Calculated properties

crystal & space group & system & theory & remark & result \\
\hline
Cs3VO3Se & R3c & - & r2SCAN+rVV10 & - & atomic volume 28 Å3/atom \\
HfGa2 & Imma & - & phonons alone in r2SCAN, at 300 K & - & electron MFP at 300 K from r²SCAN 15.8 nm \\
CuBaAs & #194 & - & DFT-HSE06 & - & calculated minimum direct energy gap 0.73 eV \\
Pb$_{2}$Tl$_{2}$Ba & #139 & - & DFT-r2SCAN & - & magnetic moment 0.0 μB per atom \\
Sn$_{2}$I & #164 & - & HSE06 with spin-orbit coupling & - & HSE06 band gap including spin–orbit coupling 0.00 eV; signed inversion gap at the HSE06 level (positive if normal, negative if inverted) -0.20 eV; HSE06 topological band gap 0.00 eV \\
AlGaY & #187 & - & DFT-PBEsol & - & e-ph-limited resistivity at 300 K, minimised over current direction 25.76 μΩ-cm; ρ$_{max}$/ρ$_{min}$ over crystal directions 1.00; square-wire resistivity ρ (w = 8 nm, T = 300 K) 34.6 μΩ-cm \\
Pt2SeS & P-4m2 & - & DFT-r2SCAN & - & atomic volume 20 Å3/atom \\
Be$_{2}$ZnN$_{2}$ & #139 & - & DFT-r2SCAN & - & E$_{compound}$ − E$_{competing}$ phases 26 meV atom⁻¹ \\
RuSrPH & #129 & - & r2SCAN+rVV10 & - & magnetic moment 0.0 μB per atom \\
VCu$_{3}$Te$_{3}$Se & #160 & - & DFT-r2SCAN & - & atomic volume 25 Å3/atom \\
Ni3Be3As2 & R-3m & - & DFT-r2SCAN & - & ρ$_{calc}$ 6.53 g/cc; E$_{compound}$ − E$_{competing}$ phases 230 meV atom⁻¹; cohesive energy of the solid 4.04 eV atom⁻¹; total DOS at the Fermi energy 0.42 per eV per atom \\
Si$_{2}$OCl$_{2}$ & #12 & - & r2SCAN+D4 & - & heat of formation -1.5 eV atom⁻¹ \\
CaB$_{2}$S$_{4}$ & #82 & - & DD-RSH-CAM & - & calculated band gap 5.0 eV \\
TaHgPbBi & P4/nmm & - & anisotropic Eliashberg theory in PBEsol & - & T$_{c}$ obtained by solving the anisotropic Eliashberg equations 3.7 K \\
ilmenite-type zinc metagermanate & #148 & - & DFT-r2SCAN & - & r2SCAN high-frequency relative permittivity 4.00 \\
Al$_{2}$Os$_{3}$Th & #191 & - & DFT-PBE & - & magnetic moment 0.0 μB per atom \\
Ir$_{2}$KSi$_{2}$ & #139 & - & DFT-r2SCAN & - & atomic volume 19 Å3/atom \\
CsNb2HO5 & C2 & no spin & DFT-r2SCAN & - & ρ$_{calc}$ 4.61 g/cc; cohesive energy of the solid 5.75 eV atom⁻¹ \\
AuCuI$_{2}$ & #66 & - & r2SCAN+rVV10 & - & heat of formation 0.0 eV atom⁻¹ \\
Cd(HCO$_{2}$)(OH) & #31 & gap: HSE06, wavelength: 589, thickness: 500 & r2SCAN with independent particles and HSE06's gap, at long wavelengths & - & zero-frequency IPA refractive index n(0) 1.69; long-wavelength birefringence in the independent-particle approximation 0.169 \\
VLuC$_{2}$ & #194 & - & a learned potential, Reuss's bound at 300 K, on a structure that the potential relaxed and DFT didn't & - & MLIP-predicted bulk modulus (Reuss average) at 300 K 197.8 GPa \\
rhodium(III) oxide hydroxide (RhO(OH)) & #31 & - & DFT-r2SCAN & - & heat of formation -1.0 eV atom⁻¹ \\
BiSnNa$_{2}$ & #123 & - & r2SCAN+rVV10, for the best-conducting or the mean polarisation & - & lowest plasmon energy (best-conducting or mean polarization) 3.58 eV \\
HfSb$_{2}$O$_{6}$ & #143 & - & DFT-HSE06 & - & calculated band gap 2.9 eV \\
Zr$_{2}$N$_{2}$Se & #194 & temperature: 300 & Boltzmann equation in PET-MAD, on a structure that the potential relaxed and DFT didn't & - & proportion of lattice thermal conductivity due to interband phonon tunnelling at 300 K (Boltzmann transport, machine-learned interatomic potential) 1 %; Γ$_{4ph}$/Γ$_{total}$ of heat-carrying modes (300 K, BTE, ML potential) 6 %; phonon MFP at 50% of cumulative κ$_{L}$ at 300 K from the Boltzmann transport equation with an MLIP 35.1 nm \\
BiSbS$_{2}$I$_{2}$ & #26 & - & r2SCAN+rVV10 & without LO-TO splitting & ω$_{max}$(Γ) 317 cm^-1 \\
Ti$_{2}$HoNaO$_{6}$ & #31 & - & the free ion's multiplets & - & effective magnetic moment of the free f ion at 300 K 10.5 μB \\
CaLu2Te2Br4 & C2/m & - & r2SCAN+rVV10 & - & heat of formation -1.9 eV atom⁻¹ \\
MgBa$_{2}$H$_{6}$ & #164 & - & DFT-r2SCAN & - & atomic volume 14 Å3/atom \\
LiSbS$_{2}$ & #141 & - & DFT-HSE06 & - & calculated band gap 0.0 eV \\
Mo$_{3}$InSe$_{3}$ & #176 & - & r2SCAN+rVV10 & - & atomic volume 22 Å3/atom \\
Ga$_{2}$InSe$_{2}$S & #1 & - & r2SCAN+rVV10 & - & conduction-band density of states effective mass 0.16 m_e; m*$_{e}$ along the lightest axis 0.16 m_e; maximum directional electron effective mass 0.17 m_e; energy separation to the next conduction band at the CBM 0.60 eV; hole density-of-states effective mass 0.83 m_e; hole effective mass in the lightest direction 0.16 m_e \\